LaNiSb2 in P4/nmm, neutral Sb-on-Ni antisite, 32-atom cell, from the pure elements; PET-OMat-S (machine-learned potential); E_f 2.03 eV
Y2Co3Ge in P63/mmc; HSE12s; calculated bandgap energy 0.00 eV
LaNiO3 in R-3c, V substituting for Ni, 25% V; r²SCAN+rVV10; net spin magnetisation per cell 4.999 μB; largest atomic spin magnetic moment 1.534 μB
RhCu5 in R32, (10-10) surface, 5.1 Å film; DFT (PBEsol); E_surf 2.06 J m-2
(110) Ti3Ru2Pt surface in P4/mmm, slab thickness = 8.8 Å; HSE06 hybrid DFT (remark: doubtful: it includes the strain energy of another functional's geometry); E_surf 2.03 J m-2
La4As2TeS in Imma, (110) surface, 15.3 Å film; HISS; calculated bandgap energy 0.00 eV
V3W in P4/mmm, Nb replacing W (Nb_W), substitution level 1/8; MACE-MPA-0 (machine-learned potential); energy of substitution 0.39 eV
kappa-phase Zr9Mo4O3; WC; N(E) within ~0.4 eV of EF 0.708 states/eV per atom
ScCo4Sn2Ge4 in I-42m, (001) surface, 8.3 Å film; r2SCAN meta-GGA; N(E) within ~0.2 eV of EF 0.533 states/eV per atom
Mg2Zn6S7Se in Pm, As replacing S (As_S) (site 1 of 7), substitution level 1/14; r2SCAN meta-GGA; energy of substitution 2.69 eV
Tl2Au4S3 in Pmmn; GW (G0W0 from r²SCAN); calculated maximum bandgap in the neighbourhood of the Fermi energy 1.469 eV; calculated HOMO-LUMO gap 1.469 eV [measured: Tl2Au4S3 (phase not stated): band gap 1.63 eV (direct)]
Sc5Ag4In in P4/mmm, (110) surface, 9.6 Å film; HSEsol; N(E) within ~0.2 eV of EF 0.665 states/eV per atom
Sr4Ir2Cd3In in Cm; r2SCAN meta-GGA; volume per atom 28.6 Å3/atom
Ca3RhSn3 in C2/m, (001) surface, 14.2 Å film; HSE06 hybrid DFT; N(E) within ~0.2 eV of EF 0.412 states/eV per atom
(010) OsBiSe surface in P21/c, slab thickness = 12.8 Å; HSE06 hybrid DFT; calculated bandgap energy 0.40 eV
Ba2RhAgN in P4/mmm; DFT-LDA; N(E) within ~0.4 eV of EF 0.410 states/eV per atom